Calculations on orthorhombic HfCuGe (Pnma) with r2SCAN, from the Fermi surface yield a mean plasma frequency of 3.28 eV.
With r2SCAN, from the Fermi surface, we obtain for tetragonal HfCuSi (I4/mmm) a mean plasma frequency of 4.41 eV.
With r2SCAN, from the Fermi surface, we obtain for Co5Al3 (Cmmm) a mean plasma frequency of 4.67 eV.
Calculations on CeCoSi (P4/nmm) with r2SCAN, from the Fermi surface yield a mean plasma frequency of 2.99 eV.
With r2SCAN, from the Fermi surface, we obtain for orthorhombic LuMn$_{6}$Al$_{6}$ (Imm2) a mean plasma frequency of 1.82 eV.
With r2SCAN, from the Fermi surface, we obtain for orthorhombic YCu$_{2}$ (Imma) a mean plasma frequency of 4.23 eV.
Calculations on rhombohedral MnCo$_{5}$Ga$_{4}$ (R-3m) with r2SCAN, from the Fermi surface yield a mean plasma frequency of 3.45 eV.
Calculations on tetragonal LaIr$_{2}$Ge$_{2}$ (P4/nmm) with r2SCAN, from the Fermi surface yield a mean plasma frequency of 3.85 eV.
Calculations on orthorhombic Ni$_{5}$Al$_{6}$ (Immm) with r2SCAN, from the Fermi surface yield a mean plasma frequency of 5.01 eV.
With r2SCAN, from the Fermi surface, we obtain for monoclinic Ti$_{2}$Nb$_{5}$Mo$_{4}$ (C2/m) a mean plasma frequency of 5.34 eV.
With r2SCAN, from the Fermi surface, we obtain for rhombohedral Pu$_{2}$Ir$_{3}$Ga (R-3m) a mean plasma frequency of 3.09 eV.
Calculations on tetragonal ordered RhIn$_{0.2}$Ga$_{0.8}$ (P4/mmm) with r2SCAN, from the Fermi surface yield a mean plasma frequency of 4.78 eV.